Simulation summary

Crystal; Symmetry; System; Method; Largest spin moment on one atom [μB]
trigonal V2SnO6; P-31m, No. 162; spins alternating (0001) planes; HSE; 0.973